| Formula | Space group | Case | Method | Electron band mass [m_0] |
|---|---|---|---|---|
| BiLiO2 | P63/mmc | - | DFT (r2SCAN) | 0.42 |
| ScLuSi2O7 | C2 | - | mBJ | 4.71 |
| Si2CO6 | C2 | uniaxial strain ε = -1.2% along [010] | DFT-PBE | 0.75 |
| ilmenite sodium antimonate | - | (0001) plane strained biaxially by +0.5% | DFT-PBEsol | 0.38 |
| monoclinic ZrO2 | P21/c | -1.5% biaxial strain in the (010) plane | WC | 1.20 |
| InZn2AgSe4 | I-42m | - | DFT-PBEsol | 0.05 |
| AlBN2 | P-4m2 | -3.6% biaxial strain in the (001) plane | DFT-PBEsol | 0.50 |
| Mg4TeSe3 | R3m | -3% biaxial strain in the (0001) plane | DFT-PBE | 0.19 |